Calculated properties

We ran LAK on r2SCAN geometries on an O atom (bonded to 1 In and 2 Ga; 3.92 Å from the defect) at interstitial H (charge -1; as H on metal; nearest metals In at 1.9 Å, In at 1.9 Å, In at 2.8 Å, Ga at 3.0 Å and Ga at 3.1 Å) in amorphous In-Ga-Zn oxide (In:Ga:Zn = 2:3:1) (remark: such values missed their lab check; a learned potential made the glass; usually not the lowest form at this charge; includes a lasting rearrangement of the glass) and found that its ¹⁷O quadrupole coupling C_Q (eQV_zz/h) is 5.31 MHz.
When an O atom (bonded to 2 In and 2 Zn at 1.96 to 2.22 Å) in amorphous In-Ga-Zn oxide (In:Ga:Zn = 1:2:1) (defect-free, quenched sample 7) is calculated with r2SCAN with semicore states (remark: such values missed their lab check; a learned potential made the glass), the ¹⁷O quadrupole coupling C_Q (eQV_zz/h) is -1.88 MHz.
We ran LAK on r2SCAN geometries on an O atom (bonded to 3 In and 1 Ga; 3.84 Å from the defect) at an O vacancy (charge +2; the missing O was bonded to 1 In and 2 Ga; nearest metals Ga at 1.8 Å, In at 2.1 Å, Ga at 2.6 Å, Ga at 3.2 Å and In at 3.3 Å) in amorphous indium gallium oxide with an atomic In:Ga ratio of 1:2 (remark: such values missed their lab check; a learned potential made the glass; includes a lasting rearrangement of the glass) and found that its ¹⁷O quadrupole coupling C_Q (eQV_zz/h) is 2.66 MHz.
We ran HSE06 on r2SCAN geometries on an O atom (bonded to 1 In and 2 Ga; 3.84 Å from the defect) (the lower in coupling of 2 such) at an O vacancy with one H 2.4 Å away (charge -1; as H on metal; the missing O was bonded to 1 In and 2 Ga; the metals nearest to the vacant site are Ga at 1.3 Å, In at 1.9 Å, Ga at 2.2 Å, Ga at 3.6 Å and In at 3.6 Å) in amorphous indium gallium oxide with an atomic In:Ga ratio of 1:1 (remark: such values missed their lab check; a learned potential made the glass; metals trap two of the electrons, and in HSE06 such forms are almost never as stable as charge +1) and found that its ¹⁷O quadrupole coupling C_Q (eQV_zz/h) is 4.99 MHz.
We ran DFT-r2SCAN on an O atom (bonded to 1 In and 2 Ga; 3.64 Å from the defect) at interstitial H (charge -1; as a hydroxyl; nearest metals Ga at 2.4 Å, In at 2.6 Å, Ga at 2.6 Å, Ga at 2.9 Å and In at 3.2 Å) in amorphous indium gallium oxide with an atomic In:Ga ratio of 1:5 (remark: such values missed their lab check; a learned potential made the glass; metals trap two of the electrons, and in HSE06 such forms are almost never as stable as charge +1; includes a lasting rearrangement of the glass) and found that its ¹⁷O quadrupole coupling C_Q (eQV_zz/h) is 5.55 MHz and its quadrupole asymmetry parameter η is 0.33.
When an O atom (neighbours Zn at 1.89 Å (which has 4 O), Zn at 1.96 Å (5 O), Zn at 2.09 Å (5 O), In at 2.12 Å (4 O); 2.89 Å from the defect) at interstitial H (charge -1; as H on metal; nearest metals In at 1.8 Å, Zn at 2.4 Å, Zn at 2.5 Å, In at 2.8 Å and Zn at 3.0 Å) in amorphous mixed oxide of indium, gallium and zinc in the atomic proportions 2:1:3 is calculated with LAK on r2SCAN geometries (remark: such values missed their lab check; a learned potential made the glass; usually not the lowest form at this charge), the ¹⁷O quadrupole coupling C_Q (eQV_zz/h) is 1.40 MHz and the quadrupole asymmetry parameter η is 0.70.
When an O atom (neighbours In at 1.99 Å (which has 4 O), In at 2.15 Å (5 O), In at 2.21 Å (5 O); 1.94 Å from the defect) at an O vacancy (charge +2; the missing O was bonded to 3 In; nearest metals In at 1.9 Å, In at 2.0 Å, In at 2.2 Å, In at 3.7 Å and In at 3.9 Å) in amorphous indium zinc oxide with an atomic In:Zn ratio of 5:1 is calculated with LAK on r2SCAN geometries (remark: such values missed their lab check; a learned potential made the glass), the ¹⁷O quadrupole coupling C_Q (eQV_zz/h) is 6.12 MHz and the quadrupole asymmetry parameter η is 0.17.
When an O atom (bonded to 3 In and 1 Ga; 3.09 Å from the defect) at an O vacancy (charge 0; the missing O was bonded to 1 In and 2 Ga; nearest metals Ga at 1.5 Å, In at 2.1 Å, Ga at 2.1 Å, In at 3.0 Å and In at 3.5 Å) in amorphous indium gallium oxide with an atomic In:Ga ratio of 2:1 is calculated with DFT-r2SCAN (remark: such values missed their lab check; a learned potential made the glass), the ¹⁷O quadrupole coupling C_Q (eQV_zz/h) is 3.57 MHz and the quadrupole asymmetry parameter η is 0.71.
When an O atom (of a hydroxyl; neighbours Zn at 2.05 Å (which has 4 O), Ga at 2.08 Å (5 O), Zn at 2.15 Å (4 O); H at 0.978 Å; 0.98 Å from the defect) at interstitial H (charge +1; as a hydroxyl; nearest metals Zn at 2.4 Å, Ga at 2.4 Å, Zn at 2.4 Å, Ga at 2.6 Å and Zn at 3.0 Å) in amorphous Ga-Zn oxide (Ga:Zn = 1:1) is calculated with LAK on r2SCAN geometries (remark: such values missed their lab check; a learned potential made the glass), the ¹⁷O quadrupole coupling C_Q (eQV_zz/h) is -5.99 MHz and the quadrupole asymmetry parameter η is 0.29.
When an O atom (bonded to 2 Ga and 1 Zn at 1.82 to 2.00 Å) in amorphous mixed oxide of indium, gallium and zinc in the atomic proportions 1:4:1 (sample 5, generated by quenching, no defect introduced) is calculated with r2SCAN with semicore states (remark: such values missed their lab check; a learned potential made the glass), the ¹⁷O quadrupole coupling C_Q (eQV_zz/h) is 5.84 MHz.
When an O atom (bonded to 1 In and 3 Zn; 2.90 Å from the defect) at an O vacancy holding one H (charge -1; as H on metal; the missing O was bonded to 4 Zn; nearest metals Zn at 1.9 Å, Zn at 1.9 Å, Zn at 2.0 Å, Zn at 2.5 Å and In at 3.0 Å) in amorphous indium zinc oxide with an atomic In:Zn ratio of 1:5 is calculated with DFT-r2SCAN (remark: such values missed their lab check; a learned potential made the glass; it may ionize in a larger cell; metals trap two of the electrons, and in HSE06 such forms are almost never as stable as charge +1), the ¹⁷O quadrupole coupling C_Q (eQV_zz/h) is 3.29 MHz and the quadrupole asymmetry parameter η is 0.28.
We ran r2SCAN with semicore states on an O atom (bonded to 3 In and 1 Zn at 1.89 to 2.25 Å) in amorphous In-Ga-Zn oxide (In:Ga:Zn = 3:1:1) (defect-free, quenched sample 5) (remark: such values missed their lab check; a learned potential made the glass) and found that its ¹⁷O quadrupole coupling C_Q (eQV_zz/h) is 1.60 MHz.
We ran LAK on r2SCAN geometries on an O atom (bonded to 3 In and 1 Zn; 3.29 Å from the defect) at an O vacancy with one H 3.8 Å away (charge -1; as H on metal; the missing O was bonded to 3 In and 1 Zn; the metals nearest to the vacant site are Zn at 1.8 Å, In at 1.8 Å, In at 2.2 Å, Zn at 2.9 Å and In at 3.2 Å) in amorphous indium zinc oxide with an atomic In:Zn ratio of 2:1 (remark: such values missed their lab check; a learned potential made the glass; it may ionize in a larger cell; metals trap two of the electrons, and in HSE06 such forms are almost never as stable as charge +1) and found that its ¹⁷O quadrupole coupling C_Q (eQV_zz/h) is -1.03 MHz.
When an O atom (neighbours Ga at 1.91 Å (which has 4 O), Zn at 1.98 Å (4 O), Zn at 2.12 Å (4 O), Zn at 2.13 Å (5 O); 2.46 Å from the defect) at an O vacancy (charge +2; the missing O was bonded to 1 In, 1 Ga and 2 Zn; nearest metals Zn at 1.5 Å, Ga at 2.3 Å, In at 2.4 Å, Ga at 3.2 Å and Zn at 3.3 Å) in amorphous InGaZnO4 with a low mass density of 5.53 g cm⁻³ is calculated with DFT-r2SCAN (remark: such values missed their lab check; a learned potential made the glass), the ¹⁷O quadrupole coupling C_Q (eQV_zz/h) is -2.30 MHz and the quadrupole asymmetry parameter η is 0.48.
We ran HSE06 on r2SCAN geometries on an O atom (bonded to 1 Ga and 3 Zn; 2.76 Å from the defect) at an O vacancy with one H 3.9 Å away (charge -1; as H on metal; the missing O was bonded to 1 Ga and 3 Zn; the metals nearest to the vacant site are Zn at 1.5 Å, Zn at 1.6 Å, Zn at 1.8 Å, Zn at 2.0 Å and Zn at 3.3 Å) in amorphous Ga-Zn oxide (Ga:Zn = 1:2) (remark: such values missed their lab check; a learned potential made the glass; metals trap two of the electrons, and in HSE06 such forms are almost never as stable as charge +1) and found that its ¹⁷O quadrupole coupling C_Q (eQV_zz/h) is -2.07 MHz.
When an O atom (bonded to 2 Ga and 2 Zn; 2.72 Å from the defect) at an O vacancy holding two H (charge +2; as one H on metal and a hydroxyl; the missing O was bonded to 2 Ga and 1 Zn; nearest metals Ga at 1.7 Å, Zn at 2.0 Å, Ga at 2.5 Å, Zn at 2.9 Å and Ga at 3.1 Å) in amorphous Ga-Zn oxide (Ga:Zn = 2:1) is calculated with HSE06 on r2SCAN geometries (remark: such values missed their lab check; a learned potential made the glass; includes a lasting rearrangement of the glass), the ¹⁷O quadrupole coupling C_Q (eQV_zz/h) is -4.29 MHz.
We ran LAK on r2SCAN geometries on an O atom (neighbours Zn at 1.87 Å (which has 3 O), Zn at 1.94 Å (4 O), Zn at 2.03 Å (4 O), Zn at 2.14 Å (4 O); 2.28 Å from the defect) at an O vacancy (charge +2; the missing O was bonded to 1 In and 2 Zn; nearest metals Zn at 2.1 Å, Zn at 2.1 Å, In at 2.5 Å, In at 3.4 Å and Zn at 3.5 Å) in amorphous indium zinc oxide with an atomic In:Zn ratio of 1:1 (remark: such values missed their lab check; a learned potential made the glass) and found that its ¹⁷O quadrupole coupling C_Q (eQV_zz/h) is 4.05 MHz and its quadrupole asymmetry parameter η is 0.73.
When an O atom (bonded to 3 In and 1 Ga at 1.92 to 2.43 Å) in amorphous In-Ga-Zn oxide (In:Ga:Zn = 3:2:1) (defect-free, quenched sample 7) is calculated with r2SCAN with semicore states (remark: such values missed their lab check; a learned potential made the glass), the ¹⁷O quadrupole coupling C_Q (eQV_zz/h) is -3.02 MHz.
We ran DFT-r2SCAN on an O atom (bonded to 2 Ga and 2 Zn; to 1 Ga and 2 Zn without the defect; 3.21 Å from the defect) at an O vacancy (charge 0; the missing O was bonded to 2 Ga and 2 Zn; nearest metals Zn at 1.5 Å, Ga at 1.5 Å, Zn at 2.3 Å, Ga at 2.3 Å and Ga at 3.5 Å) in amorphous mixed oxide of indium, gallium and zinc in the atomic proportions 1:3:2 (remark: such values missed their lab check; a learned potential made the glass) and found that its ¹⁷O quadrupole coupling C_Q (eQV_zz/h) is -3.18 MHz and its quadrupole asymmetry parameter η is 0.67.
We ran HSE06 on r2SCAN geometries on an O atom (bonded to 3 In; 2.67 Å from the defect) at an O vacancy with one H 2.1 Å away (charge -1; as H on metal; the missing O was bonded to 3 In and 1 Zn; the metals nearest to the vacant site are In at 1.6 Å, In at 1.8 Å, Zn at 2.4 Å, In at 2.8 Å and In at 3.5 Å) in amorphous mixed oxide of indium, gallium and zinc in the atomic proportions 10:1:1 (remark: such values missed their lab check; a learned potential made the glass; it may ionize in a larger cell; metals trap two of the electrons, and in HSE06 such forms are almost never as stable as charge +1) and found that its ¹⁷O quadrupole coupling C_Q (eQV_zz/h) is 5.05 MHz.
We ran HSE06 on r2SCAN geometries on an O atom (bonded to 2 In and 2 Zn; to 1 In and 3 Zn without the defect; 3.03 Å from the defect) at an O vacancy with one H 3.9 Å away (charge -1; as H on metal; the missing O was bonded to 1 In and 3 Zn; the metals nearest to the vacant site are In at 1.7 Å, Zn at 1.8 Å, In at 2.4 Å, In at 2.5 Å and Zn at 3.2 Å) in amorphous indium zinc oxide with an atomic In:Zn ratio of 1:2 (remark: such values missed their lab check; a learned potential made the glass; it may ionize in a larger cell; metals trap two of the electrons, and in HSE06 such forms are almost never as stable as charge +1; includes a lasting rearrangement of the glass) and found that its ¹⁷O quadrupole coupling C_Q (eQV_zz/h) is 2.83 MHz.
When an O atom (bonded to 2 Ga and 1 Zn; 3.39 Å from the defect) at an O vacancy holding two H (charge 0; as two H on metals; the missing O was bonded to 3 Ga; nearest metals Ga at 1.7 Å, Ga at 1.9 Å, Ga at 2.3 Å, Ga at 3.3 Å and Ga at 3.4 Å) in amorphous gallium zinc oxide with an atomic Ga:Zn ratio of 5:1 is calculated with HSE06 on r2SCAN geometries (remark: such values missed their lab check; a learned potential made the glass), the ¹⁷O quadrupole coupling C_Q (eQV_zz/h) is 5.71 MHz.
We ran LAK on r2SCAN geometries on an O atom (bonded to 4 Zn; 3.49 Å from the defect) at interstitial H (charge -1; as a hydroxyl; nearest metals Zn at 2.5 Å, Zn at 2.6 Å, Zn at 2.7 Å, Zn at 2.7 Å and In at 2.9 Å) in amorphous indium zinc oxide with an atomic In:Zn ratio of 1:3 (remark: such values missed their lab check; a learned potential made the glass; it may ionize in a larger cell; metals trap two of the electrons, and in HSE06 such forms are almost never as stable as charge +1; includes a lasting rearrangement of the glass) and found that its ¹⁷O quadrupole coupling C_Q (eQV_zz/h) is 1.68 MHz.
When an O atom (bonded to 3 In; to 4 In without the defect; 2.54 Å from the defect) at an O vacancy (charge +2; the missing O was bonded to 3 In; nearest metals In at 2.2 Å, In at 2.4 Å, In at 2.6 Å, In at 3.0 Å and In at 3.4 Å) in am-In2O3 is calculated with DFT-r2SCAN (remark: such values missed their lab check; a learned potential made the glass), the ¹⁷O quadrupole coupling C_Q (eQV_zz/h) is 4.30 MHz and the quadrupole asymmetry parameter η is 0.44.